r2SCAN (VASP, unrelaxed) predicts that As substituting for Si on the film side of the interface between Si and amorphous Co0.50Si0.50 (sample 2, site 4, coordinated by 4 Co and 1 Si) has a segregation energy with respect to a bulk site of -0.0897 eV and a change in n-type Schottky barrier height of 0.0108 eV.
r2SCAN meta-GGA gives the B impurity occupying Si site 3 in atomic plane 1 of an amorphous Ti0.33(Si,Ge)0.67 contact to Si0.5Ge0.5 (sample 4, neighbouring atoms: 2 Ti, 2 Ge and 2 Si) an extra volume due to the impurity atom of -9.79 Å³, an energy retained once the dopant has been removed of 0.00046 eV and an absolute residual ΔV after dopant removal of 0.082 Å³.
r2SCAN (our DFT code) gives oxygen adsorbed on Ni(111) strained by +2% an adsorption energy of oxygen at a coverage of 1/4 ML of -2.50 eV, an adsorption energy of oxygen on increasing the coverage from 1/4 to 1/2 ML of -1.89 eV, a ΔE_ads(O, 1/2 → 1 ML) of -0.307 eV and a ν(O–surface) at 1/4 ML coverage of 484 cm⁻¹.
PET-MAD (a learned potential) gives a (10-14) grain boundary in Ru with S in hole 2 and C for its roomy atom a ΔE_seg per defect of -0.493 eV, an EGB of 0.975 J/m^2 and a grain boundary excess volume of 0.990 Å.
HSE06 hybrid DFT gives Pb hopping along Ge(for Si⁴⁺)-O-Sn(for Si⁴⁺) in amorphous SiO2, model A (across 18: Si-O-Si 132°) a formation energy (reference: atom in c-Si) of 0.0854 eV and a final-state energy relative to the initial state of the hop of -1.11 eV.
PET-MAD (a learned potential) gives Sb hopping along O-Pb(for Si⁴⁺)-O in amorphous SiO2, model A (around 53: Si-O-Si 132° and 145°) a formation energy (reference: atom in c-Si) of -0.663 eV and a final-state energy relative to the initial state of the hop of 1.01 eV.
PET-MAD (a learned potential) gives the O–Si(IV)–O migration pathway of carbon at the interface between Si(001) and SiO2 (structure B strained by +4.0%, around site 12, Si–O–Si bridges of 138° and 133°) a formation energy (reference: atom in c-Si) of 4.89 eV and a final-state energy relative to the initial state of the hop of -0.755 eV.
PET-MAD (a learned potential) predicts that the O-Ge-O migration pathway of Pb at the Si(110)–SiO2 boundary with Ge in place of Si⁴⁺ (structural model D, 158° and 135° Si-O-Si angles around site 28) has a formation energy (reference: atom in c-Si) of 0.169 eV and an energy barrier for the hop of 0.746 eV.
PET-MAD (a learned potential, unrelaxed) predicts that Se for Si in plane 1 (site 2, with 2 Ti and 2 Si as neighbours) at a contact of amorphous Ti0.50Si0.50 on Si, sample 10 has a segregation energy with respect to a bulk site of -1.51 eV.
PET-MAD (a learned potential) predicts that oxygen adsorbed on V(110) strained by -4.9% has an adsorption energy of oxygen at a coverage of 1/4 ML of -6.43 eV, an adsorption energy of oxygen on increasing the coverage from 1/4 to 1/2 ML of -5.29 eV, a ΔE_ads(O, 1/2 → 1 ML) of -4.05 eV and a ν(O–surface) at 1/4 ML coverage of 553 cm⁻¹.
PET-MAD (a learned potential) predicts that a (10-12) grain boundary in Ru with O in hole 2 and S for its tight atom, in a 2-fold cell has a ΔE_seg per defect of -0.826 eV, an EGB of -0.0316 J/m^2 and a grain boundary excess volume of 0.616 Å.
PET-MAD (a learned potential) gives oxygen adsorbed on Ag(111) strained by +3.6% an adsorption energy of oxygen at a coverage of 1/4 ML of -1.63 eV, an adsorption energy of oxygen on increasing the coverage from 1/4 to 1/2 ML of -0.469 eV, a ΔE_ads(O, 1/2 → 1 ML) of 0.889 eV and a ν(O–surface) at 1/4 ML coverage of 319 cm⁻¹.
PET-MAD (a learned potential, grain ang: 18, relaxed ang: 13) predicts that a Σ19(331) grain boundary in Cu with S in hole 1 and S in hole 2, in a 2-fold cell has a ΔE_seg per defect of -0.732 eV, an EGB of 0.0659 J/m^2 and a grain boundary excess volume of 1.21 Å.
r2SCAN (VASP, relaxed) gives Se substituting for Ge in plane 5 (site 3, 1 Ge and 3 Si neighbors) at the a-Ti0.33(Si,Ge)0.67/Si0.5Ge0.5 interface, sample 4 a segregation energy with respect to a bulk site of -0.134 eV, a change in n-type Schottky barrier height of -0.373 eV and an extra volume due to the impurity atom of 6.44 Å³.
r2SCAN meta-GGA gives the (0001) twist grain boundary (Σ7) of pure Ru an EGB of 1.18 J/m^2, a grain boundary excess volume of 0.120 Å and a specific resistance of 0.615 fΩ m².
PET-MAD (a learned potential) predicts that a Σ19(331) grain boundary in Cu with B in hole 1 and H in hole 2 has a ΔE_seg per defect of -0.571 eV, an EGB of -0.402 J/m^2 and a grain boundary excess volume of 0.635 Å.
the mean of r2SCAN and BEEF-vdW predicts that oxygen on a monolayer of Cd on Ir(111) at +7% strain has an adsorption energy of oxygen at a coverage of 1/4 ML of -0.922 eV, an adsorption energy of oxygen on increasing the coverage from 1/4 to 1/2 ML of -0.32 eV, a ΔE_ads(O, 1/2 → 1 ML) of 1.28 eV, a work function change at 1/4 ML of 1.2 eV, a ν(O–surface) at 1/4 ML coverage of 408 cm⁻¹ and an energy change on swapping the surface and subsurface layers under oxygen of 0.25 eV per atom.
r2SCAN (Psi4) predicts that the insertion of CF(OH) into H3Si-NH2 has a complex binding energy of -51.30 kJ/mol, a ΔE‡ for insertion of 27.15 kJ/mol and an E(products) − E(reactants) of -137.78 kJ/mol.
OrbMol (a learned potential, on PBE0 structures) predicts that the insertion reaction of SiCl2 with the H3Si–SnH3 σ bond has a ΔE‡ for insertion of 90.41 kJ/mol, an E(products) − E(reactants) of -129.47 kJ/mol and a S–T gap of the attacking species of 242.71 kJ/mol.
HSE06 + SOC predicts that Sb for Ge in the film (site 17, with 5 Ti, 1 Ge and 3 Si as neighbours) at a contact of amorphous Ti0.50(Si,Ge)0.50 on Si0.5Ge0.5, wide sample 3 has a segregation energy with respect to a bulk site of -0.336 eV and a change in n-type Schottky barrier height of 0.00492 eV.
kinetic Monte Carlo on PET-MAD (a learned potential) gives oxygen on Zr(0001), after 300 L of O2 at 600 K a coverage of adsorbed oxygen of 0.93 ML.
r2SCAN (our DFT code, relaxing) predicts that a Σ5(310) Mo grain boundary with C at interstitial sites 1 and 2 (2-fold supercell) has a ΔE_seg per defect of -1.98 eV and a grain boundary excess volume of 0.580 Å.
r2SCAN meta-GGA gives Ga for Si in plane 2 (site 6, with 2 Ti and 4 Si as neighbours) at a contact of amorphous Ti0.50Si0.50 on Si, wide sample 3 an extra volume due to the impurity atom of 5.39 Å³, an energy retained once the dopant has been removed of 0.0015 eV and an absolute residual ΔV after dopant removal of 0.063 Å³.
a tunnelling model on r2SCAN (VASP, relaxed) predicts that silicon contacted by amorphous Zr0.50Si0.50 (sample 2) with Sb in place of Si at site 1 of plane 4 (4 neighboring Si atoms) has a log10 of the specific contact resistivity in Ω·cm² of -9.36.
PET-MAD (a learned potential) gives Tl migration along O–Si⁴⁺–O at the Si(001)/SiO2 interface (model A, site 27, Si–O–Si angles 148° and 154°) a final-state energy relative to the initial state of the hop of 0.0371 eV and an energy barrier for the hop of 0.93 eV.
PET-MAD (a learned potential) gives a Σ3 twist (110) grain boundary in Mo with O in hole 1 and S for its roomy atom, in a 2-fold cell a ΔE_seg per defect of -1.36 eV, an EGB of -0.381 J/m^2 and a grain boundary excess volume of 0.487 Å.
PET-MAD (a learned potential, unrelaxed) predicts that Sn substituting for Si on the film side of the interface between Si and amorphous Ti0.62Si0.38 (sample 2, site 7, coordinated by 7 Ti and 3 Si) has a segregation energy with respect to a bulk site of 1.33 eV.
PET-MAD (a learned potential) gives O2 on a monolayer of Re on Os(0001) at -4.5% strain, with oxygen at 1/2 ML an O2 dissociation activation energy Ea of 0.00 eV and a dissociative chemisorption energy ΔE_diss of O2 of -7.36 eV.
PET-MAD (a learned potential) predicts that a (10-11) grain boundary in Ru with O at interstitial sites 1 and 3 has a ΔE_seg per defect of -0.867 eV, an EGB of -1.71 J/m^2 and a grain boundary excess volume of 1.50 Å.
r2SCAN (VASP, relaxed) gives arsenic replacing silicon at site 3 (surrounded by 4 Ti and 3 Si) in atomic plane 1 of sample 2 of an amorphous Ti0.62Si0.38 contact on silicon a segregation energy with respect to a bulk site of -0.814 eV, a change in n-type Schottky barrier height of -0.129 eV and an extra volume due to the impurity atom of -1.32 Å³.
OrbMol (a learned potential, on PBE0 structures) gives the insertion reaction of SnH(SiH3) with the H3Si–NH2 σ bond a complex binding energy of 77.52 kJ/mol, a ΔE‡ for insertion of 51.99 kJ/mol and an E(products) − E(reactants) of -37.70 kJ/mol.
the mean of r2SCAN and BEEF-vdW gives oxygen on a monolayer of Pd on Pt(111) at +2% strain an adsorption energy of oxygen at a coverage of 1/4 ML of -1.35 eV, a work function change at 1/4 ML of 0.61 eV and an energy change on swapping the surface and subsurface layers under oxygen of 0.022 eV per atom.